First-principles data

When the (101) surface of Ni2TlS2 (I4/mmm) (7.1 Å film) is calculated with PBEsol, the density of states N(E) averaged over approximately EF ± 0.2 eV is 0.931 states/eV per atom. When Ru (Fm-3m) is calculated with revTPSS, the density of states N(E) averaged over approximately EF ± 0.4 eV is 1.072 states/eV per atom. We ran r2SCAN on the (001) orthorhombic Au2AgSn surface (Cmcm) (7.4 Å thick film) (remark: doubtful) and found that its density of states N(E) averaged over approximately EF ± 0.2 eV is 0.391 states/eV per atom. When the (111) surface of Al3Ag (Pm-3m) (7.0 Å film) is calculated with PBEsol, the calculated bandgap is 0.00 eV. When ThCr2Si2-type BaPd2As2 (I4/mmm) is calculated with PBEsol, the volume per atom is 20.7 A^3/atom. When a nanosheet of Zn2PbGeO4 is calculated with PBE, the lattice constant a is 3.905 angstrom, the average nearest-neighbour interatomic distance is 2.063 angstrom, the out-of-plane distance between the outermost atoms is 1.710 angstrom, the avg. distance from Pb to its 4 NNs is 2.388 angstrom and the avg. distance from Ge to its 4 NNs is 2.082 angstrom. We ran PW91 on rhombohedral Mg2Sn2As3 (R3m) and found that its density of states N(E) averaged over approximately EF ± 0.4 eV is 0.367 states/eV per atom. When the (001) gamma-TiCu surface (P4/nmm) (17.5 Å thick film) is calculated with rev-vdW-DF2, the vacuum work function is 3.84 eV. We ran PBE on the (100) surface of epsilon-Ti2N (P42/mnm) (5.0 Å film) and found that its density of states N(E) averaged over approximately EF ± 0.2 eV is 1.523 states/eV per atom. We ran LDA on a neutral O vacancy (VO) (site 5 of 6) in orthorhombic ordered Mg2Ge0.5Si0.5O4 (Ima2) (28-atom cell, chemical potentials of the pure elements) (remark: doubtful: it includes the strain energy of another functional's geometry) and found that its defect formation energy is 7.08 eV. We ran PBEsol on NiSi2 (I4/mcm) (under +0.8% of biaxial strain in the (001) plane) and found that its lattice constant a is 5.552 angstrom and its unit-cell parameter c is 4.809 angstrom. When the (010) orthorhombic HfWO4 surface (Cmmm) (6.9 Å thick film) is calculated with PBEsol, the average nearest-neighbour interatomic distance is 1.971 angstrom, the z_max − z_min of the slab's atomic positions is 6.339 angstrom and the shortest nearest-neighbor distance is 1.907 angstrom.